Computed values

crystal & space group & case & functional & result \\
\hline
orthorhombic BeSiN2 & Pna21 & -1.5% biaxial strain in the (010) plane, other dimensions held & DFT-HSE06 & average nearest-neighbor distance 1.724 Å; shortest Si–neighbor distance in the first coordination shell 1.717 Å; longest Si–neighbour distance in the first coordination sphere 1.732 Å \\
ScHSSe & Cmc21 & +3% biaxial strain in the (010) plane, other dimensions held & r2SCAN+D3(BJ) & average nearest-neighbor distance 2.041 Å; shortest S–neighbor distance in the first coordination shell 2.612 Å; longest S–neighbour distance in the first coordination sphere 2.630 Å \\
NbTaAsO$_{7}$F & Amm2 & cell parameters taken from TaNbSbO$_{7}$F & DFT-r2SCAN & average nearest-neighbor distance 1.938 Å; As-site bond length averaged over the 6 nearest neighbours 1.927 Å \\
Cs$_{3}$Cl$_{2}$Br & P$\bar{6}$m2 & under uniaxial strain of +1.6% in the [0001] direction, other dimensions fixed & DFT-PBEsol & average nearest-neighbor distance 3.500 Å; shortest Br–neighbor distance in the first coordination shell 3.586 Å; longest Br–neighbour distance in the first coordination sphere 3.586 Å \\
ZnHgMg$_{2}$S$_{4}$ & I$\bar{4}$2m & shear strain of +0.75% between the [100] and [001] directions & DFT-HSE06 & average nearest-neighbor distance 2.404 Å; shortest Hg–neighbor distance in the first coordination shell 2.565 Å; longest Hg–neighbour distance in the first coordination sphere 2.565 Å \\
WTiO$_{5}$ & Pmc2$_{1}$ & under uniaxial strain of +1.5% in the [100] direction, other dimensions fixed & DFT-PBEsol & average nearest-neighbor distance 1.792 Å; shortest O–neighbor distance in the first coordination shell 1.722 Å; longest O–neighbour distance in the first coordination sphere 1.886 Å \\
CdSb4Te7 & P-3m1 & on the lattice of MgSb4Te7 & r2SCAN+rVV10 & average nearest-neighbor distance 3.014 Å; Cd-site bond length averaged over the 6 nearest neighbours 3.008 Å \\
CuCs$_{2}$BrCl$_{6}$ & I4/mmm & shear strain of +1.5% between the [001] and [100] directions & DFT-HSE06 & average nearest-neighbor distance 2.565 Å; shortest Cs–neighbor distance in the first coordination shell 3.843 Å; longest Cs–neighbour distance in the first coordination sphere 3.944 Å \\
YLaO$_{2}$Te & I4mm & ε$_{biax}$ = -2.4% in the (001) plane, all other strains zero & DFT-HSE06 & average nearest-neighbor distance 2.486 Å; shortest Te–neighbor distance in the first coordination shell 3.416 Å; longest Te–neighbour distance in the first coordination sphere 4.416 Å \\
MgCu2O3 & Pmmn & +3% shear strain between [100] and [001] & DFT-r2SCAN & average nearest-neighbor distance 1.934 Å; shortest O–neighbor distance in the first coordination shell 1.904 Å; longest O–neighbour distance in the first coordination sphere 2.145 Å \\
RuTa$_{8}$ & I4/mmm & ε$_{biax}$ = +3% in the (100) plane, all other strains zero & DFT-r2SCAN & average nearest-neighbor distance 2.864 Å; shortest Ta–neighbor distance in the first coordination shell 2.847 Å; longest Ta–neighbour distance in the first coordination sphere 3.422 Å \\
C$_{6}$F$_{4}$Br$_{2}$ & P2$_{1}$/c & cell parameters taken from C$_{6}$F$_{4}$I$_{2}$ & r2SCAN+D3(BJ) & average nearest-neighbor distance 1.431 Å; average first-shell bond length around the Br site 1.871 Å \\
PdSnF6 & R-3m & on the lattice of PdPbF6 & DFT-PBEsol & average nearest-neighbor distance 2.019 Å; Sn-site bond length averaged over the 12 nearest neighbours 2.708 Å \\
full-Heusler FeCo$_{2}$Si & - & shear strain of +1.8% between the [001] and [110] directions & DFT-PBEsol & average nearest-neighbor distance 2.379 Å; shortest Co–neighbor distance in the first coordination shell 2.378 Å; longest Co–neighbour distance in the first coordination sphere 2.424 Å \\
Hf3IrPdIn3 & P-6 & +2% biaxial strain in the (11-20) plane, other dimensions held & DFT-r2SCAN & average nearest-neighbor distance 2.818 Å; shortest Ir–neighbor distance in the first coordination shell 2.730 Å; longest Ir–neighbour distance in the first coordination sphere 3.380 Å \\
InAl$_{7}$As$_{8}$ & P$\bar{3}$m1 & cell parameters taken from Al$_{7}$InP$_{8}$ & DFT-r2SCAN & average nearest-neighbor distance 2.518 Å; As-site bond length averaged over the 6 nearest neighbours 2.553 Å \\